Calculated properties

HSE06+D3(BJ) run on W_Hf near the a-HfO2/monolayer WS2 interface, a-HfO2 side, 2.2 Å from interface 1, site with 7 O nearest neighbors (remark: one site in one model; the defect moves or rebonds away from this site; this method missed its lab check) finished: isotropic HFCC (183W) of the atom with the largest spin population, charge state -1 = -17.6 MHz